Simulation summary

Formula & Space group & Theory & Re(ε) at 633 nm & Imaginary relative permittivity (2nk) at 633 nm \\
\hline
Ni4Sb3As & P-6m2 & DFT-r2SCAN & -8.7 & 15 \\
zinc telluride & Cmcm & r2SCAN+rVV10 & 14 & 3.7 \\
UHg₂ intermetallic & P6/mmm & DFT-r2SCAN & -4.3 & 28 \\
V₂CoIr intermetallic & P4/mmm & DFT-r2SCAN & -0.09 & 46 \\
CaZr₂Ir₃ intermetallic & P4/mmm & DFT-r2SCAN & -3.5 & 13 \\
lanthanum nickel germanide (La₂Ni₃Ge₅) & Ibam & DFT-r2SCAN & 2.1 & 19 \\
Mo₅B₂As & I4/mcm & DFT-r2SCAN & -10 & 16 \\
YCu₂Sn₂ intermetallic & C2/m & DFT-r2SCAN & 2.9 & 24 \\
Y₆CO₅ & C2/m & DFT-r2SCAN & -6.9 & 1.3 \\
YMg₂Pd₄Zn intermetallic & R3̄m & DFT-r2SCAN & -8.4 & 13 \\
Co₃Ir intermetallic & Pmm2 & DFT-r2SCAN & -8.8 & 37 \\
Nb2Te3 & P21/m & DFT-r2SCAN & 11 & 13 \\
Zr₂FeRh intermetallic & P4/mmm & DFT-r2SCAN & -5.4 & 24 \\
La₆SnP₂Te₃ & C2/m & r2SCAN+rVV10 & 6.0 & 4.6 \\
Y2Zn5Ga3 & Ibam & DFT-r2SCAN & -0.15 & 19 \\
lanthanum gold gallium germanide (La₂Au₄Ga₃Ge) & P4̄m2 & DFT-r2SCAN & -7.1 & 20 \\
CrAg₇ intermetallic & Fm3̄m & DFT-r2SCAN & -15 & 8.7 \\
strontium copper germanide (Sr₃Cu₄Ge₄) & Immm & DFT-r2SCAN & -1.6 & 8.9 \\
VFe₆Al intermetallic & P4/mmm & DFT-r2SCAN & 2.8 & 22 \\
V₆MoRh intermetallic & Cmmm & DFT-r2SCAN & -4.2 & 28 \\
lutetium nickel oxide (LuNi₂O₄) & Fd3̄m & r2SCAN+U & 2.4 & 6.7 \\
barium copper gold phosphide (BaCuAuP) & P4/nmm & DFT-r2SCAN & 1.6 & 7.8 \\
Y₂AuGa₇ intermetallic & P4mm & DFT-r2SCAN & -8.3 & 31 \\
barium silver aluminum telluride (BaAg₂AlTe₄) & I4̄2m & r2SCAN+rVV10 & 7.2 & 2.5 \\